We ran DFT (r2SCAN) on a neutral V_{C} center (next to 3 Hf and 3 Ti) in TiHf₂C₂N (P3m1) (24 atoms per supercell) and found that its mean outward shift of the defect site's first shell of neighbours is 0.090 Å and its largest shift of a host atom is 0.130 Å.
When BaSr3Au4Sn2 (C2) is calculated with PET-MAD-S 1.6 (machine-learned potential), the transverse speed of sound in a polycrystal is 1.484 km/s and the elastic Debye temperature is 162.8 K.
We ran PET-OMAD-S (machine-learned potential) on a (010) slab of CdHg₄SeTe₄ (Imm2) (film thickness 9.1 Å) and found that its surface energy is 0.17 J/m².
We ran optB88-vdW on HfPt₂NiSi₄ (Pm) and found that its density of states within about 0.4 eV of the Fermi level is 0.357 states/eV per atom.